DFT results

GaInNAs (Pmm2) was studied in vdW-DF-cx, where its DOS within ~0.2 eV of E_F equals 0.243 states/eV per atom and its mean Fermi speed equals 5.115 10⁵ m/s.